compound & symmetry & case & theory & remark & result \\
\hline
tetragonal Pd2 Si2 Ti1 Zr1 & I$\bar{4}$, no. 82 & - & r²SCAN+rVV10 & doubtful: it includes the strain energy of another functional's geometry & energy relative to the P$\bar{4}$m2 ordering with 100% unlike pairs 509.4 meV/atom \\
triclinic C$_{34}$H$_{20}$F$_4$O$_2$ & P$\bar{1}$, no. 2 & - & HSE06+D3(BJ) & - & calculated smallest valence-to-conduction band gap at the same k-point 1.741 eV \\
C3H2F6O4S2 & P21 & at 4 GPa & rVV10 & doubtful & reciprocal of the direction-averaged inverse hole effective mass 6.702 m_0 \\
Mn6S4SeTe & Cm & - & BEEF-vdW & not the ground state; doubtful: it includes the strain energy of another functional's geometry & formation energy -0.5 eV per atom \\